First-principles data

1. Ta5Pt (space group Cmmm): r2SCAN density 17.46 g/cm³, mean distance to the nearest neighbour 2.797 Å, lattice constant a 4.622 Å, lattice constant b 13.52 Å, lattice constant c 3.348 Å, mean distance from Ta to its 8 nearest neighbours 2.830 Å
2. Co1 Li6 O4 (space group P4₂/nmc), zinc substituting for lithium (Zn_Li) (site 2 of 2), substituted fraction x = 1/24: PBEsol+DMFT largest lasting moment of a d shell in the paramagnet 2.857 μB, largest instantaneous moment of a d shell 2.883 μB
3. Bi3TeSe3 (space group P21/m), (010) surface, 8.1 Å film: r2SCAN electron affinity 4.23 eV
4. ordered W₀.₅Mo₀.₅S₀.₅Te₁.₅ (space group P2₁/m), 2D slab, layer count 2: HSEsol computed smallest direct gap 1.521 eV
5. Cd5ZnS4Te2 (space group P3m1), neutral S vacancy (site 1 of 4), 36-atom cell: sX-LDA computed widest gap near the Fermi level 0.514 eV, computed gap between filled and empty levels 0.514 eV
6. In5 Pt11 (space group P2/m), neutral platinum-on-indium antisite (Pt_In) (next to 12 Pt), 32-atom host supercell: PBEsol density of states within about 0.4 eV of the Fermi level 0.608 states/eV per atom
7. Br6 Ca2 Hg1 (space group C2/m): HISS computed widest gap near the Fermi level 3.525 eV, computed gap between filled and empty levels 3.525 eV
8. Ag1 Cu2 Pt1 (space group P4/mmm): PET-OMat-S (machine-learned potential) volume 14.2 Å³/atom
9. Mg5Zn4Al4 (space group I4/m), (101) surface, 11.3 Å film: PBEsol+D3(BJ) (remark: doubtful: it includes the strain energy of another functional's geometry) surface energy 1.31 J/m2
10. As4Te3S3 (space group Cm): HSE06+D3 computed band gap 1.19 eV
11. Ga2 Ir1 Sc1(0 0 1) slab (space group P2₁/m), slab thickness = 9.6 Å: r2SCAN mean distance to the nearest neighbour 2.575 Å, distance between the film's outermost nuclei 7.470 Å, shortest distance between two atoms 2.504 Å
12. In1 O8 Rb1 W2 (space group P3̄m1), vanadium substituting for tungsten, substituted fraction x = 1/6: HSE06 computed widest gap near the Fermi level 4.016 eV, computed gap between filled and empty levels 1.519 eV, net spin moment of the cell 1 μB, largest spin moment on one atom 0.622 μB
13. Ca5 Sb1 Zn2 (space group Fmmm), neutral antimony vacancy defect (Vac_Sb), pure-element reservoirs, 32-atom supercell: r2SCAN-L (remark: doubtful: it includes the strain energy of another functional's geometry) formation energy 3.13 eV
14. C2 N3 Nb4 V1 (space group P3m1): HSE06 density of states within about 0.4 eV of the Fermi level 0.386 states/eV per atom
15. Ag8 As1 (space group I4/mmm): r2SCAN density of states within about 0.2 eV of the Fermi level 0.272 states/eV per atom
16. Zn3SbI3 (space group Pm), neutral Zn-on-Sb antisite, 28-atom cell: LDA computed widest gap near the Fermi level 0.562 eV, computed gap between filled and empty levels 0.000 eV